DFT results

MoWIr6Ge8 (R3), at 16 GPa / revTPSS / density of states within about 0.4 eV of the Fermi energy: 0.510 states/eV per atom
Ti3Pt5 (P2/m) / GGA-PBEsol / density of states within about 0.4 eV of the Fermi energy: 0.907 states/eV per atom / largest on-site spin moment: 0.393 μ_B
TaSi5CGe5 (P3m1) / rSCAN / density of states within about 0.4 eV of the Fermi energy: 0.370 states/eV per atom
Y5Ti3N8 (R-3m), -0.8% uniaxial strain along [1-100] / N12 / density of states within about 0.4 eV of the Fermi energy: 0.278 states/eV per atom / total energy per atom referenced to zero strain: 0.872 meV/atom / σ (uniaxial, tension positive): -2.736 GPa
Ag4Co3IrTe8 (R-3m), -3% (0001) biaxial strain / HSE / density of states within about 0.4 eV of the Fermi energy: 0.205 states/eV per atom / total energy per atom referenced to zero strain: 19.33 meV/atom / half-trace of the in-plane stress tensor (compression negative): -4.012 GPa
dicobalt carbide (Pbcn), at the lattice parameters of Co2N / HSEsol / density of states within about 0.4 eV of the Fermi energy: 0.630 states/eV per atom
Ir4Mn (C2/m), at 4 GPa / PBEsol+SOC / density of states within about 0.4 eV of the Fermi energy: 0.950 states/eV per atom / largest on-site spin moment: 2.122 μ_B / max. abs. orbital moment on a single atom: 0.091 μ_B
Ta9S8 (P1) / r²SCAN / density of states within about 0.4 eV of the Fermi energy: 0.388 states/eV per atom
La4Y2Si3Se3 (C2/m) / GGA-PBEsol / density of states within about 0.4 eV of the Fermi energy: 0.417 states/eV per atom
CuSnSi2O6 (R-3) / r2SCAN+rVV10 / density of states within about 0.4 eV of the Fermi energy: 0.241 states/eV per atom
WSn3S5Se3 (Cm) / GGA-PBEsol / density of states within about 0.4 eV of the Fermi energy: 0.415 states/eV per atom
Ni2SSe (Cmmm) / GGA-PBEsol / density of states within about 0.4 eV of the Fermi energy: 0.713 states/eV per atom / energy relative to the P-4m2 ordering: 34.94 meV/atom
Ca4Zn2N2BiSb (I4/mmm) / GGA-PBEsol / density of states within about 0.4 eV of the Fermi energy: 0.123 states/eV per atom
Hf6VCrMn8 (I4/mmm) / r²SCAN (remark: doubtful) / density of states within about 0.4 eV of the Fermi energy: 0.928 states/eV per atom / spin polarization P close to the Fermi level: -47.22 % / largest on-site spin moment: 3.551 μ_B
γ-trititanium pentaoxide (C2/c) / GFN1-xTB (tight binding) / density of states within about 0.4 eV of the Fermi energy: 1.375 states/eV per atom
K2Pd2CoS4 (Fmmm), FM / WC / density of states within about 0.4 eV of the Fermi energy: 0.283 states/eV per atom / spin polarization P close to the Fermi level: -78.19 % / largest on-site spin moment: 0.934 μ_B